DFT results

## MnBi2S4, nanosheet
HSE results
ionization potential: 6.23 eV

## MoReS4, nanosheet, isotropic in-plane strain of +1%
WC results
density of states within about 0.2 eV of the Fermi level: 0.550 states/eV per atom

## Cu2CdZnO4 (P4/mmm)
MACE-MPA-0 (machine-learned potential) results
remark: without LO-TO splitting
highest zone-center phonon frequency: 520 cm⁻¹

## Co3Au3PdZn (P4mm), in the unit cell of Co3Pt3PdZn
AM05 results
density of states within about 0.2 eV of the Fermi level: 1.022 states/eV per atom
spin polarisation near the Fermi level: -71.42 %
largest spin moment on one atom: 1.726 μB

## ThCr2Si2-type BaRh2As2 (I4/mmm), +1% uniaxial strain along [100]
PW91 results
density of states within about 0.2 eV of the Fermi level: 0.773 states/eV per atom
energy relative to the unstrained cell: 0.782 meV/atom
uniaxial stress, positive in tension: 0.922 GPa

## ilmenite-type ZnSnO3 (R-3)
LDA results
formation energy: -1.87 eV per atom

## Sc2PtPdBi2 (R3m)
SevenNet-0 (machine-learned potential) results
lowest optical phonon at the zone centre (negative if imaginary): 42.91 cm⁻¹

## gallium(III) nitride (P63/mmc), under 1.5 GPa pressure
rev-vdW-DF2 results
calculated band gap: 1.31 eV
experiment: GaN (P63mc) at ambient pressure: band gap 3.4 eV (bulk)

## CoCuAl2 (P-6m2)
EAM (force field) results
remark: doubtful: it relaxed to a cell whose proportions differ from the given one's by over 8%
bulk modulus: 78 GPa

## SrCaNb2O6 (P4/mmm)
GGA-PBEsol results
formation energy: -2.88 eV per atom

## ZrV3O8 (C2/m), -1% uniaxial strain along [010]
GGA-PBEsol results
density of states within about 0.4 eV of the Fermi level: 0.524 states/eV per atom
spin polarisation near the Fermi level: 86.75 %
largest spin moment on one atom: 1.027 μB
energy relative to the unstrained cell: 0.801 meV/atom
uniaxial stress, positive in tension: -2.870 GPa

## AuTe2I (Pmma), -1.5% isotropic strain within the (010) plane
PBE+D3(BJ) results
remark: doubtful
density of states within about 0.2 eV of the Fermi level: 0.119 states/eV per atom